Calculated properties

r2SCAN+rVV10 predicts that orthorhombic Ru2Si3 [Pbcn, no. 60] has a modulus of rigidity of 130 GPa and an elastic modulus of 326 GPa.
r2SCAN gives trigonal CaGe4 [P-3m1, no. 164] a calculated energy gap of 0.00 eV.
r2SCAN predicts that the (010) surface of TiB [Cmcm] has a work function of 3.36 eV.
r2SCAN gives monoclinic BiRuS [P21/c, no. 14] a calculated density of 9.61 g cm⁻³, an E_hull (compound itself excluded from the hull) of -8 meV atom⁻¹ and an E_coh of 4.20 eV atom⁻¹.
HSE06 gives Y2MgSiO6 [P21/c] a calculated direct band gap of 7.50 eV.
r2SCAN predicts that Co2AlB2 [Cmmm] has an atomic volume of 8.8 A^3/atom.
r2SCAN predicts that monoclinic Nb7Mo2C8 [C2/m, no. 12] has a formation energy per atom of -0.52 eV atom⁻¹.
r2SCAN+rVV10, against HSE06's band edges gives an interstitial hydrogen atom in orthorhombic ZrIBr2 [Pmmn, no. 59] an acceptor ionization energy of 0.38 eV and a depth of the deepest CTL from the closest band edge of 0.38 eV.